Calculations on a hexagonal Sr$_3$(BO$_3$)As(0001) slab (P6$_3$/mmc, No. 194) (terminated by a half-occupied layer of As over Sr, from the bulk band edges) with HSE06 yield a valence band maximum below the vacuum level of 5.88 eV.
With r2SCAN, we obtain for the (001) surface of barite (BaSO$_4$) (terminated by O over O and Ba, from the bulk band edges) a valence band maximum below the vacuum level of 7.25 eV.
With r2SCAN, we obtain for the (0001) surface of β-MoSi2 (P6222) (ending in MoSi2 over MoSi2, from the bulk band edges) a valence band maximum below the vacuum level of 3.85 eV.
Calculations on a monoclinic In$_3$GaN$_4$(11-1) slab (Cm, No. 8) (terminated by InGaN$_2$ over In$_2$N$_2$, from the bulk band edges) with r2SCAN yield a valence band maximum below the vacuum level of 5.74 eV.
Calculations on a rhombohedral Sr$_3$NiPtO$_6$(01-12) slab (R-3c, No. 167) (terminated by O over SrNi, from the bulk band edges) with HSE06 yield a valence band maximum below the vacuum level of 5.67 eV.
Calculations on the (001) surface of monoclinic Ba$_5$Nb$_2$O$_9$(O$_2$) (C2/c, No. 15) (terminated by a half-occupied layer of O over Ba, from the bulk band edges) with r2SCAN yield a valence band maximum below the vacuum level of 3.06 eV.
With HSE06, we obtain for the (001) surface of Ni3Sn(PO4)4 (Pm) (ending in O over P, O, 2 O and Ni, from the bulk band edges) (remark: The electron affinity lies outside the usual range, so it may be wrong) a valence band maximum below the vacuum level of 10.76 eV.
Calculations on a monoclinic C$_8$H$_8$Cu$_2$N$_8$(010) slab (P2$_1$/c, No. 14) (terminated by Cu over N, from the bulk band edges) with HSE06 yield a valence band maximum below the vacuum level of 6.35 eV.
With r2SCAN, we obtain for the (010) surface of Na2CN2 (C2/m) (ending in Na2CN2 over Na2CN2, from the bulk band edges) a valence band maximum below the vacuum level of 4.55 eV.
Calculations on an alpha-Ga$_4$GeO$_8$(001) slab (terminated by O over Ga, from the bulk band edges) with r2SCAN yield a valence band maximum below the vacuum level of 8.30 eV.
With HSE06, we obtain for a β-GaSe(0001) slab (P6$_3$/mmc, No. 194) (terminated by Se over Ga, from the bulk band edges) a valence band maximum below the vacuum level of 5.53 eV. In the lab, GaSe (phase not stated) shows an ionisation energy of 5.4 eV.
With r2SCAN, we obtain for a monoclinic AgPtF$_5$(11-1) slab (C2/c, No. 15) (terminated by Ag over F, from the bulk band edges) a valence band maximum below the vacuum level of 6.67 eV.
Calculations on the (101) surface of BaCdSbF (P4/nmm) (ending in Ba over CdF, from the bulk band edges) with r2SCAN+rVV10 yield a valence band maximum below the vacuum level of 2.74 eV.
With HSE06, we obtain for a half-Heusler ScPdSb(111) slab (terminated by Sc over Pd, from the bulk band edges) a valence band maximum below the vacuum level of 3.49 eV.
With HSE06, we obtain for the (001) surface of RbLiBr2 (Cmcm) (ending in half a plane of RbLiBr over Br, from the bulk band edges) a valence band maximum below the vacuum level of 6.35 eV.
With HSE06, we obtain for a cubic Mg$_3$HgS$_4$(210) slab (P-43m, No. 215) (terminated by a half-occupied layer of Mg over S, from the bulk band edges) a valence band maximum below the vacuum level of 6.81 eV.
Calculations on a monoclinic CaSn(AsO$_4$)$_2$(11-2) slab (C2/m, No. 12) (terminated by O over O, from the bulk band edges) with r2SCAN yield a valence band maximum below the vacuum level of 7.87 eV.
With r2SCAN+U, we obtain for a triclinic La$_5$MnOs$_3$O$_{16}$(010) slab (P-1, No. 2) (terminated by 2 O over 2 O and OsO, from the bulk band edges) a valence band maximum below the vacuum level of 5.76 eV.
Calculations on a monoclinic Bi$_2$InS$_4$Cl(001) slab (C2/m, No. 12) (terminated by a half-occupied layer of Cl over S, from the bulk band edges) with r2SCAN+rVV10 yield a valence band maximum below the vacuum level of 7.13 eV.
Calculations on a monoclinic CuAlSeS(110) slab (Cc, No. 9) (terminated by Cu over Se and Cu, from the bulk band edges) with r2SCAN yield a valence band maximum below the vacuum level of 5.21 eV.
Calculations on the (001) surface of Sr2FeO3Br (P4/nmm) (ending in Br over Sr, from the bulk band edges) with HSE06 yield a valence band maximum below the vacuum level of 7.24 eV.
With HSE06, we obtain for a tetragonal HfTi$_2$Ni$_4$Sb$_4$(001) slab (I-42m, No. 121) (terminated by 2 Ni over Sb, from the bulk band edges) a valence band maximum below the vacuum level of 4.48 eV.
With HSE06, we obtain for the (001) surface of CaGe2VO7 (C2) (ending in O over O and CaV, from the bulk band edges) a valence band maximum below the vacuum level of 7.08 eV.
Calculations on a double perovskite LiLa$_2$ReO$_6$(001) slab (terminated by La$_2$O$_2$ over 2 O, from the bulk band edges) with HSE06 yield a valence band maximum below the vacuum level of 3.11 eV.